VPt3Se5Te3 [P3m1], S substituting for Te (S_Te) (site 2 of 3), 1 out of 9 / r2SCAN+D3(BJ) / lattice constant a 3.783 Å / lattice constant c 21.39 Å / mean distance from the doped site to its 3 nearest neighbours 2.400 Å / change in volume per atom -0.781 %
Rb2LiTiCl6(10-10) slab [P-3m1], 12.1 Å thick film / DFT (r2SCAN) / largest spin moment on one atom 0.855 μB
Tl2HgGeTe4(100) slab [I-42m], 12.5 Å thick film / PET-OMAD-S (machine-learned potential) / surface energy 0.17 J/m²
D019 WCo3 [P63/mmc], Ga substituting for Co (Ga_Co), 16.7% Ga substitution / DFT (r2SCAN) (remark: doubtful) / density of states within about 0.4 eV of the Fermi level 0.728 states/eV per atom / spin polarisation near the Fermi level -2.06 % / net spin moment of the cell 0.777 μB / largest spin moment on one atom 1.295 μB
Zn2SnSiAs4 [I-42m], neutral Si interstitial (Si_i), supercell of 32 atoms / hybrid DFT (HSE06) (remark: doubtful: the cell, or its vacuum, may be too small for this result) / calculated gap between filled and empty levels 0.000 eV
1T-TiS2 / LAK / calculated band gap 0.36 eV; vs measured: band gap 0.17 eV (1T)
Hf2ZrSiC4 [P3m1] / DD-RSH-CAM / calculated widest gap near the Fermi level 1.678 eV / calculated gap between filled and empty levels 1.678 eV
MoO2, thin (111)-oriented layer, t ≈ 8 Å, outermost O atoms replaced with S / DFT (r2SCAN) (remark: doubtful: the cell isn't fully relaxed) / ionization energy 5.49 eV
Rb2ScInCl6 [R-3] / hybrid DFT (HSE06) / lattice constant a 7.912 Å / lattice constant c 18.16 Å
A15 Nb3Ge, Zn substituting for Nb (Zn_Nb), 1 out of 24 / DFT (PBEsol) / substitution energy 0.37 eV
BaY3Ru, thin (001)-oriented layer, ~13 Å thick, indexed on the ordered crystal's axes / vdW-DF-cx / work function 1.39 eV
Y6CSe3S2 [C2/m] / DFT (LDA) / density of states within about 0.4 eV of the Fermi level 0.360 states/eV per atom
SnGe4C [I-4m2] / DFT (r2SCAN) / density of states within about 0.2 eV of the Fermi level 0.163 states/eV per atom
MgBi4O8 [P-1] / DFT (r2SCAN) / lattice constant a 6.262 Å / lattice constant b 6.270 Å / lattice constant c 6.453 Å
Mg2CdSe2Te(100) slab [Cmc21], 19.6 Å thick film / HSEsol / electron affinity 3.54 eV
MgFeRhPt(110) slab [F-43m], 6.4 Å thick film / DFT (PBEsol) / density of states within about 0.2 eV of the Fermi level 0.661 states/eV per atom / spin polarisation near the Fermi level -38.32 % / largest spin moment on one atom 3.208 μB
MgCd2Sn2Se5 [R3m] / DFT (PBEsol) / volume 23.5 Å³ per atom
ZnWSe4 [Pnc2] / hybrid DFT (HSE06) / calculated band gap 0.00 eV
Mg2ScSbO6 [R3], neutral vacant Sc site (Va_Sc), 40-atom cell, μ_i = μ_i(pure element) / SevenNet-0 (machine-learned potential) / formation energy 12.47 eV
AuAgIn4 [P4/mmm], neutral Au-on-In antisite, 24-atom cell / DFT (PBEsol) / density of states within about 0.4 eV of the Fermi level 0.362 states/eV per atom
CoPbO6At [P312] / hybrid DFT (HSE06) / calculated smallest direct gap 1.769 eV
Ca2Pd2Bi [C2/c], (010) surface, 11.3 Å film / DFT (r2SCAN) / density of states within about 0.2 eV of the Fermi level 0.395 states/eV per atom
Sc2Ta3C4(001) slab [C2/m], 20.6 Å thick film / hybrid DFT (HSE06) / work function 2.59 eV
InSn [P-6m2], Pb substituting for In, 1 in 18 / r2SCAN+SOC (remark: doubtful: it includes the strain energy of another functional's geometry) / substitution energy 0.05 eV
Li3AlGa2O6 [C2/m], neutral Al-on-Ga antisite, 36-atom cell, from the pure elements / DFT (r2SCAN) / formation energy -3.19 eV
RhAuCu2(110) slab [P4/mmm], 7.8 Å thick film / DFT (LDA) (remark: doubtful: it includes the strain energy of another functional's geometry) / surface energy 2.04 J/m²
CdZn2STe2 [P3m1], (11-20) surface, 6.4 Å film / DFT (PBEsol) / surface energy 0.37 J/m²
hexagonal YH3O3 [P63/m], (0001) surface, 3.5 Å film / DFT (PBEsol) / electron affinity 1.33 eV
Mn2CoZn [F-43m], (110) surface, 6.0 Å film / AM05 (remark: doubtful) / magnetic moment 0.99 μB per atom
KGeVCl6(11-20) slab [P312], 9.8 Å thick film / DFT (PBEsol) (remark: doubtful: the result may have an error that comes from the set-up or the analysis) / largest spin moment on one atom 1.972 μB
Y3Al [Pm-3m], (111) surface, 10.9 Å film / LDA (VWN) / density of states within about 0.2 eV of the Fermi level 1.469 states/eV per atom
TiNbMnRu(110) slab [F-43m], 4.3 Å thick film / PET-OMat-S (machine-learned potential) / surface energy 2.32 J/m²